Calculated properties

CCSD(T)//PBE0-D3(BJ) gives the gas-phase reaction Ge(nPr)Cl3 → GeHCl3 + propene (remark: not checked against measurements) a reaction enthalpy at 298 K of 132.0 kJ mol⁻¹. r2SCAN meta-GGA gives a Tc atom occupying a Ga lattice site in zinc-blende GaP (F-43m) (net magnetization 1 μB (q = +1), 0 μB (q = 0)) (remark: such barriers missed their lab check, and real ones can be far lower) a classical hole trapping barrier from configuration-coordinate potential energy curves, defect charge 0 before capture of 0.00 eV and a Marcus activation energy for hole capture by the defect in charge state 0 of 0.00 eV. r²SCAN+rVV10//rev-vdW-DF2 predicts that the reaction RuCp(CO)* → Ru(Cp)* + CO* on Ru(0001) (remark: this method puts whole depositions too far uphill) has a reaction energy relative to isolated adsorbed species, without coadsorbate interactions of -0.04 eV. LAK on r²SCAN geometries gives a Ga atom (bonded to 4 O; 3.21 Å from the defect) at interstitial H (charge -1; as H on metal; nearest metals In at 1.8 Å, In at 1.9 Å, Ga at 3.1 Å, Ga at 3.2 Å and Zn at 3.4 Å) in non-crystalline InGaZnO4 (remark: such values missed their lab check; a learned potential made the glass; usually not the lowest form at this charge; includes a lasting rearrangement of the glass) a quadrupole interaction constant C_Q of the ⁷¹Ga nucleus of 13.0 MHz. RPBE predicts that RuAl (Pm-3m) ((112)[11-1] shear loading, all other σij = 0) (remark: the same calculation in r2SCAN missed its lab check; in r2SCAN an instability sets in before the peak) has an ideal shear strength (ISS) taken as the first peak in true stress of 18.2 GPa. HSE06 on r²SCAN geometries predicts that an O atom (bonded to 1 In and 2 Ga at 1.85 to 2.05 Å) in amorphous In-Ga-Zn oxide (In:Ga:Zn = 2:2:1) (defect-free, quenched sample 4) (remark: such values missed their lab check; a learned potential made the glass) has a NQCC C_Q for ¹⁷O of 7.14 MHz. ωB97M-V/SMD//B3LYP-D4 predicts that the aqueous cleavage of the Si-Si bond of Si(OH)F-Si on an edge of a ten-atom cage cut from silicon and capped with H, as on a (100) face (a cluster model of silicon) by water (3 further explicit waters, in pure water, an alternative to the lowest path found, associative path) (remark: this method missed its lab check) has an overall free-energy barrier ΔG‡ (25 °C, largest climb from the reactants or any earlier minimum) of 74.6 kJ mol⁻¹. LAK + Boltzmann transport with a constant relaxation time gives Al2NiSc (Cmcm) (at the r2SCAN equilibrium geometry, lattice constants ordered a < c < b) (remark: the same calculation in r2SCAN missed its lab check on Hall coefficients for a constant mean free path; a component's sign depends on the scattering that is assumed; so anisotropic that a polycrystal's value can lie far from the mean) a normal Hall coefficient at 295 K (low field along a, negative for n-type conduction) of -0.040 ×10⁻¹⁰ m³/C, an ordinary RH at 295 K (H ∥ b, low-field limit, negative if electron-like) of 2.00 ×10⁻¹⁰ m³/C, a low-field ordinary Hall coefficient RH at 295 K for B ∥ c of 2.35 ×10⁻¹⁰ m³/C and an ordinary RH at 295 K (low-field limit, directional average, negative if electron-like) of 1.44 ×10⁻¹⁰ m³/C. r²SCAN + T-matrix and Boltzmann transport gives F on C's site in C (Fd-3m) (charge +1, no free-carrier scattering) (remark: this method missed its lab check on dopants that give free carriers; rough, as it's largely extrapolated to long waves) a κL at 300 K with 1 × 10²¹ defects/cm³ of 220 W m-1 K-1. RPBE//r²SCAN+rVV10 predicts that the reaction Mg(C5H5)2(g) → MgC5H5* + C5H5* (dissociative adsorption; MgC5H5 goes to the Ga atom and C5H5 to the N atom) at two bonded surface atoms (bare Ga and bare N) on clean (11-20) surface of GaN (surface cell area 1.14 nm²) (remark: not checked against measurements; one fragment hasn't reached its own site) has a ΔE_rxn from the separated reactants to the product of 0.50 eV. B2GP-PLYP-D3(BJ)//ωB97X-D3(BJ) gives the gas-phase dissociative ionization e⁻ + GaHEt → GaEt⁺ + H + 2 e⁻ (remark: not checked against measurements) a minimum energy thermochemically required for the reaction at 0 K of 8.93 eV. r2SCAN meta-GGA predicts that polar orthorhombic (Pca21) Hf0.5Zr0.5O2 with La on 12.5% of the cation sites and compensating vacancies on 3.12% of the O sites (0 GPa, Hf14Zr14La4O62 quasirandom supercell, single configuration) (remark: not checked against measurements) has an a of 5.308 Å, a unit-cell edge b of 5.125 Å and a lattice parameter c of 5.172 Å. HISS gives V_O near the a-SiO2/a-InGaZnO4 interface (4.3 Å deep in amorphous InGaZnO4 measured from interface 2, site bonded to 4 Zn atoms, Fermi level at its own VBM, O2 molecules as reservoir) (remark: one site in one model; not checked against measurements) an E_f (q = +1) of 1.09 eV. DLPNO-CCSD(T)/CBS//B3LYP-D4 plus ωB97M-V/SMD solvation with no outer waters and a literature proton hydration energy predicts that the aqueous equilibrium [GeCl(OH)3] + Cl⁻ + H⁺ ⇌ [GeCl2(OH)2(H2O)] (remark: not checked against measurements, and ωB97M-V/SMD's mean absolute error on binding constants is 8.1 log units) has a logarithm of the equilibrium constant (log_10 K) at 25 °C of -0.2. optB86b-vdW predicts that an antiparallel vdW heterojunction of 1L PtSe2 on 1L SnS2 during interlayer slip from AbC-AcB to AbC-BaC (stacking listed bottom to top, anions in uppercase, layers strained to a common in-plane lattice constant) (remark: not checked against measurements; sensitive to the choice of valence shells) has an interlayer binding energy (in AbC AcB stacking) of 21.34 meV/Å², a sliding barrier (out of AbC AcB stacking) of 24.74 meV per unit cell, a sliding barrier per area (out of AbC AcB stacking) of 2.099 meV/Å², a sliding barrier (out of AbC BaC stacking) of 12.97 meV per unit cell and a peak interlayer shear stress (out of AbC AcB stacking) of 431 MPa. ωB97M-V//ωB97X-D3(BJ) predicts that Br atom loss from gas-phase SnFBr⁻ to give SnF⁻ (remark: not checked against measurements) has a dissociation energy (T = 0 K) of 3.76 eV. rev-vdW-DF2 gives solid Ti(C5H5)2(OMe)Cl (molecular solid, Pbca (No. 61), 8 formula units per unit cell) a mean Ti–Cl bond distance of 2.422 Å, a mean Ti–O bond distance of 1.850 Å, a mean Ti–C bond distance of 2.411 Å, a closest intermolecular Cl···H contact of 2.70 Å, a closest intermolecular C···H contact of 2.67 Å and a shortest C···C contact between neighboring molecules of 3.26 Å. PBEsol ΔSCF on HSE06 geometries predicts that an In atom (bonded to 6 O at 2.07 to 2.46 Å; 6.8 Å into the amorphous In3GaZn2O8 from the interface) in a stack of amorphous Al2O3 on an amorphous In3GaZn2O8 substrate (remark: atoms' shifts narrowly missed their lab check; one small model of the interface) has an In 3d XPS peak shift towards higher binding energy from the average position inside the amorphous In3GaZn2O8 of -0.02 eV, an In 3d BE shift due to initial-state effects, relative to the average BE inside the a-In3GaZn2O8 layer of -0.03 eV and a final-state part of the In 3d CLS (vs. a-In3GaZn2O8 interior mean) of 0.01 eV. RPBE on rescaled r²SCAN geometries predicts that a freestanding 0.4-nm-thick (100)-oriented thin film of Al (Fm-3m) (2 ML, T = 300 K, I ∥ [011]) (remark: not checked against measurements) has a Sharvin conductance per unit width of 8.44 G₀/nm, a ballistic Landauer conductance per cross-sectional area G/A of 1.61 ×10¹⁵ S/m², a bulk-normalized ballistic conductance per area of 1.12 and a CRTA conductivity divided by the bulk value at identical τ of 0.976. LAK on r²SCAN geometries predicts that an O atom (bonded to 1 In, 1 Ga and 1 Zn; to 1 In, 2 Ga and 1 Zn without the defect; 1.95 Å from the defect) at an O vacancy (charge +2; the missing O was bonded to 2 Ga and 1 Zn; nearest metals Zn at 1.6 Å, Ga at 2.4 Å, Ga at 2.7 Å, Zn at 3.5 Å and Ga at 3.5 Å) in amorphous multicomponent oxide with In, Ga and Zn cations in a mole ratio of 2:3:1 (remark: such values missed their lab check; a learned potential made the glass) has a NQCC C_Q for ¹⁷O of 4.14 MHz. DFT (PBEsol) gives Al impurity at the bcc-Mo Σ13(431)[-111] STGB (areal solute density 1/1.01 nm⁻²) (remark: only its sign in r2SCAN was checked against measurements) a Δ(2γ_int) per solute atom in the Rice-Wang model, solute at its most stable site on either fracture surface (negative = embrittling) of -0.87 eV. r2SCAN meta-GGA predicts that an O atom (bonded to 2 Ga and 1 Zn; 2.94 Å from the defect) at interstitial H (charge -1; as H on metal; nearest metals Zn at 1.7 Å, Zn at 1.9 Å, Ga at 2.4 Å, Ga at 3.2 Å and Zn at 3.3 Å) in a-GaZnO (Ga:Zn = 1:1) (remark: not checked against measurements; a learned potential made the glass; usually not the lowest form at this charge; without the cell's charged background, about 0.2 eV higher per unit of positive charge; with the core hole its sign may differ) has an initial-state chemical shift of the O 1s binding energy from its mean in the defect-free film of -0.04 eV and an O 1s BE shift (initial state only, same atom, defective minus pristine) of -0.06 eV. r²SCAN+rVV10 gives the etch step (*Ge)2(*GeCl)SiCl + HCl(g) → (*Ge)2SiCl2 + *GeHCl (HCl breaking the Si-Ge dimer bond) on (2×1)-reconstructed Si0.5Ge0.5(100) surface with each dimer atom terminated by one chlorine atom (attack on the 2.46 Å bond of the Si with pre-reaction bonds to Cl (2.04 Å) and Ge (2.38, 2.39, 2.46 Å), in a cell of 1.22 nm²) (remark: one random arrangement of the alloy) a new Si-Cl bond length in the product of 2.05 Å and a new Ge-H bond length in the product of 1.56 Å. ωB97M-V//ωB97X-D3(BJ) predicts that the gas-phase dissociation GaF3(C2H4)⁺ (in loosely held pieces) → GaF2(C2H4) + F⁺ (remark: not checked against measurements) has a dissociation energy (T = 0 K) of 12.25 eV. r²SCAN+rVV10 gives a C atom (bonded to 3 C, and to Cu of the surface) of intact adsorbed benzaldehyde on bare Cu(111) slab (coverage = 1.14/nm2) a minimum C–C bond length of 1.43 Å, a maximum C–C bond length of 1.44 Å, a carbon–copper bond distance to the surface of 2.17 Å and a height relative to the topmost heavy atom of the surface before adsorption of 2.2 Å. DD-PBE0 on r²SCAN geometries predicts that an extra Cu atom in amorphous TiSi2O6 (charge +1, mean over cells) (remark: not checked against measurements; a learned potential made the glass) has a migration barrier over 10 Å from the lowest-energy site of 0.86 eV. DFT (PBEsol) predicts that polar orthorhombic (Pca21) Hf0.5Zr0.5O2 with Y on 6.25% of the cation sites and compensating vacancies on 1.56% of the O sites ((001) layer under equibiaxial strain of +3%, one Hf15Zr15Y2O63 special quasi-random cell, domain-wall-free switching through Pbcm with oxygen displaced across the cation layers) (remark: the same calculation in r2SCAN+rVV10 missed its lab check; real films switch at far lower fields) has an intrinsic coercive field from the maximum slope of the switching path, forward of 16.3 MV/cm and a backward-switching intrinsic Ec, from the steepest gradient of the energy–polarization path of 15.2 MV/cm. scalar-relativistic r²SCAN gives a neutral He atom interacting with a neutral Fe atom in vacuum (lowest-energy electronic solution found, interaction potential in units of the bare nucleus–nucleus Coulomb energy) (remark: not checked against measurements) a V(r)/[Z₁Z₂e²/(4πε₀r)] at a separation of 0.6 Å of 0.0556, a V(r)/[Z₁Z₂e²/(4πε₀r)] at a separation of 0.7 Å of 0.0389, a V(r)/[Z₁Z₂e²/(4πε₀r)] at a separation of 0.8 Å of 0.0272, a V(r)/[Z₁Z₂e²/(4πε₀r)] at a separation of 0.9 Å of 0.0188, a V(r)/[Z₁Z₂e²/(4πε₀r)] at a separation of 1 Å of 0.0129 and a V(r)/[Z₁Z₂e²/(4πε₀r)] at a separation of 1.1 Å of 0.00905. r²SCAN ΔSCF on HSE06 geometries predicts that an O atom (bonded to 2 Si at 1.61 to 1.64 Å with an angle of 166°; 1.6 Å from the defect's centre; 0.3 Å into the amorphous SiO2 from the interface) at a Si dangling bond (backed by two Si and one O) (charge 0; spin moment 1 μB; 0.8 Å into the Si from the interface) in a stack of model 3 of the SiO2/Si(001) interface (remark: atoms' shifts narrowly missed their lab check; one small model of the interface; the mean of any spin-split line) has an O 1s binding energy shift with respect to the same atom without the defect of -0.03 eV. r²SCAN-D4//ωB97X-D3(BJ) predicts that the ionizing electron–GeH3(CF3) collision producing GeH3 + CF3⁺ + 2e in the gas phase (remark: not checked against measurements) has a minimum energy thermochemically required for the reaction at 0 K of 12.14 eV. ωB97M-V//ωB97X-D3(BJ) gives dissociative ionization of gaseous MnO3Cl into MnO2Cl + O⁺ + 2 e⁻ by electron impact (remark: not checked against measurements; unsure, as CCSD(T) disagrees; the double hybrid and the other functionals disagree; a ground state's spin is unsure) a minimum energy thermochemically required for the reaction at 0 K of 16.26 eV. r²SCAN+rVV10 predicts that the reaction N(surface) + 1/2 O2(g) → O(surface) + 1/2 N2(g) on initially bare TiN(100), after replacing 2.8 N per nm² by O (0.71 nm² cell) (remark: not checked against measurements) has a mean ΔE_rxn from zero up to this coverage of -2.01 eV.